{"compound": "cadmium indium sulfide", "space_group": "I-42m", "system": "+4.5% shear strain between [001] and [100]", "method": "r²SCAN", "ΔE vs. the undeformed cell [meV atom⁻¹]": 3.490, "σ_shear [GPa]": 0.961}
{"compound": "Ru4NiPdAl4", "space_group": "Amm2", "system": "-0.5% uniaxial strain along [001]", "method": "MACE-MPA-0 (machine-learned potential)", "ΔE vs. the undeformed cell [meV atom⁻¹]": 0.143, "uniaxial stress σ (positive in tension) [GPa]": -0.690}
{"compound": "Ag3Tl2BiO6", "space_group": "C2/m", "system": "-0.8% biaxial strain in the (100) plane", "method": "PBEsol", "ΔE vs. the undeformed cell [meV atom⁻¹]": 0.661, "mean in-plane stress (negative in compression) [GPa]": -0.787}
{"compound": "platinum dioxide", "space_group": "P63mc", "system": "+2% biaxial strain in the (0001) plane", "method": "rev-vdW-DF2", "ΔE vs. the undeformed cell [meV atom⁻¹]": 11.74, "mean in-plane stress (negative in compression) [GPa]": 7.959}
{"compound": "In4GaAsSb4", "space_group": "Imm2", "system": "+2.4% biaxial strain in the (001) plane, other dimensions held", "method": "r²SCAN", "ΔE vs. the undeformed cell [meV atom⁻¹]": 11.63, "mean in-plane stress (negative in compression) [GPa]": 2.257}
{"compound": "K3TaSeTe3", "space_group": "R3m", "system": "+0.8% uniaxial strain along [1-100]", "method": "r²SCAN", "ΔE vs. the undeformed cell [meV atom⁻¹]": -0.041, "uniaxial stress σ (positive in tension) [GPa]": -0.047}
{"compound": "Co2ZnSn", "space_group": "Fm-3m", "system": "+2.4% biaxial strain in the (110) plane, other dimensions held", "method": "PET-OMat-S (machine-learned potential)", "ΔE vs. the undeformed cell [meV atom⁻¹]": 14.72, "mean in-plane stress (negative in compression) [GPa]": 6.756}
{"compound": "InAl5N4As2", "space_group": "R3", "system": "+1.6% biaxial strain in the (0001) plane", "method": "LDA", "ΔE vs. the undeformed cell [meV atom⁻¹]": 6.218, "mean in-plane stress (negative in compression) [GPa]": 3.960}